DFT results

According to PBE, In4AsN3 [P-43m] (+2.25% uniaxial strain along [111]) (remark: without LO-TO splitting) has a highest Γ-point phonon frequency of 448 1/cm.
At the LDA level, SnO [Cmce] (remark: doubtful: it includes the strain energy of another functional's geometry) shows a heat of formation of -1.38 eV/atom. In the lab, SnO (P4/nmm) shows a formation enthalpy of -280.7 kJ/mol (298 K).
At the r²SCAN level, SiGe [P3m1] shows a mean atomic volume of 21.3 Å3/atom.
At the PBE+U level, FeCr2PtO6 [Cmmm] shows a lattice parameter a of 7.282 angstrom, a b lattice parameter of 9.950 angstrom and a cell length c of 3.074 angstrom.